r2SCAN + spin-orbit coupling predicts that C16H20Mo6N6O22Zn [P-1] has a valence-band spin splitting of 0.00 meV, a spin-splitting parameter α of the valence band of 0.00 eV Å, a conduction band spin-splitting energy of 0.00 meV and a spin-splitting coefficient α<sub>CB</sub> of 0.00 eV Å.

r2SCAN meta-GGA gives CrFe3 [Cmmm] a perceptual lightness L* of 80, a CIE a* of 2, a colour coordinate b* of 1 and a chroma C* of 2.

r2SCAN+rVV10 gives Cs<sub>2</sub>H<sub>2</sub>Te [C2/c] a Bader partial charge averaged over Cs sites of 0.74 e, a Bader partial charge averaged over H sites of -0.02 e and a Bader partial charge averaged over Te sites of -1.45 e.

r2SCAN meta-GGA predicts that Mg2SbSe [R-3m] has a shear modulus G of 16.7 GPa, a Young modulus of 45.7 GPa, a Poisson's ratio σ of 0.37, a D<sub>calc</sub> of 4.53 g/cc, a bulk modulus of 57.1 GPa and a universal anisotropy index A^U of 14.

r2SCAN meta-GGA gives SrAu4Sn12 [Im-3] a Bader partial charge averaged over Sr sites of 1.43 e, a Bader partial charge averaged over Au sites of -1.04 e and a Bader partial charge averaged over Sn sites of 0.23 e.

r2SCAN meta-GGA gives AuCu<sub>2</sub> [Pnma] an occupation n_3d per Cu atom of 9.8, a centre of gravity of the occupied Cu 3d states with respect to the Fermi energy of -2.65 eV, an occupation n_5d per Au atom of 9.7 and a centre of gravity of the occupied Au 5d states with respect to the Fermi energy of -5.04 eV.

HSE06 hybrid DFT gives PaSrTl<sub>2</sub>Br<sub>8</sub> [P2/m] a calculated smallest direct gap of 3.27 eV.

r2SCAN meta-GGA predicts that Ti6TaAl5 [Cmmm] has an occupation n_3d per Ti atom of 3.0, a centre of gravity of the occupied Ti 3d states with respect to the Fermi energy of -1.72 eV, an occupation n_5d per Ta atom of 4.2, a centre of gravity of the occupied Ta 5d states with respect to the Fermi energy of -1.73 eV, an occupation n_3p per Al atom of 2.4 and a centre of gravity of the occupied Al 3p states with respect to the Fermi energy of -3.01 eV.

r2SCAN meta-GGA predicts that ZnPd<sub>7</sub>P<sub>2</sub>Te<sub>2</sub> [I4/mmm] has a Fermi-level DOS including spin-orbit effects of 0.38 per eV per atom.

r2SCAN + spin-orbit coupling gives YBa<sub>2</sub>NaTe<sub>4</sub> [P2/m] a valence-band spin splitting of 0.00 meV, a spin-splitting parameter α of the valence band of 0.00 eV Å, a conduction band spin-splitting energy of 0.00 meV and a spin-splitting coefficient α<sub>CB</sub> of 0.00 eV Å.

r2SCAN meta-GGA gives Mn<sub>2</sub>YSi<sub>2</sub> [I4/mmm] a normalized volume derivative of the magnetic moment, (V/M)(dM/dV) of 0.99 and a bulk modulus of 128 GPa.

When SrSi2B2O8 (Pnma) is measured, the refractive index is 1.597 (at 589 nm, least principal value). r2SCAN shifted to the HSE06 gap predicts that pekovite (SrSi<sub>2</sub>B<sub>2</sub>O<sub>8</sub>) has a long-wavelength index of refraction of 1.61, a high-frequency dielectric constant of 2.59, a refractive index at a wavelength of 589 nm of 1.62, a static electronic birefringence of 0.002, a 589 nm birefringence of 0.002 and an Abbe number of 90.

r2SCAN meta-GGA predicts that Zn<sub>3</sub>Ag<sub>2</sub>Ca<sub>2</sub> [C2/m] has a perceptual lightness L* of 89, a CIE a* of -1, a colour coordinate b* of 4 and a chroma C* of 4.

r2SCAN meta-GGA gives Sn<sub>5</sub>RhLa<sub>3</sub> [P-62m] a ħω_p of 3.32 eV, a root mean square (RMS) electron velocity on the Fermi surface of 3.89 ×10⁵ m/s, a resistivity–mean free path product (ρλ) of 19.3 ×10⁻¹⁶ Ω m², a lowest free-carrier plasma energy of 2.92 eV, a ħω_p (max) of 3.50 eV and a ρ<sub>0λ</sub> along the best axis of 17.9 ×10⁻¹⁶ Ω m².

r2SCAN meta-GGA predicts that Cs2Sr(CO3)2 [R-3m] has an average volume per atom of 17 A^3/atom.

r2SCAN meta-GGA predicts that WNa<sub>4</sub>O<sub>5</sub> [P-1] has a band gap pressure coefficient of 13.8 meV/GPa, a calculated volume deformation potential of the band gap a<sub>V</sub> of -0.96 eV, a calculated rate of change of the minimum vertical gap with the natural logarithm of volume of -0.93 eV and a bulk modulus of 69.4 GPa.